DFT results

crystal; space group; case; method; remark; result
NaBa3Ta2O9; P-3m1; neutral Ta vacancy, 45-atom cell, from the pure elements; vdW-DF-cx; doubtful: it includes the strain energy of another functional's geometry; defect formation enthalpy ΔH_f 15.91 eV
HfNb2Se6 (hafnium niobium selenide); C2/m; isolated sheet, 2 layers; r2SCAN+SOC; -; work function φ 5.29 eV
BaSrRhO3; C2/m; N substituting for O (site 2 of 3), 1 in 18; SevenNet-l3i5 (machine-learned potential); -; energy of substitution 3.63 eV
Gd3YSc4O12; Pm; -; PBEsol; -; formation energy per atom -3.61 eV atom⁻¹